{"formula": "ZrTiAl2Sb2", "sg": "No. 22", "xc": "rev-vdW-DF2", "mean density of states in a window of roughly ±0.4 eV centred on E_F [states/eV per atom]": 0.462, "Hill shear modulus [GPa]": 57.51, "Hill-averaged Young's modulus [GPa]": 142.3, "Poisson's ratio from the Hill-averaged bulk and shear moduli": 0.237}
{"formula": "ordered In0.75Al0.25P", "sg": "No. 8", "xc": "PET-MAD-S 1.6 (machine-learned potential)", "mean atomic volume [Å³ per atom]": 24.3}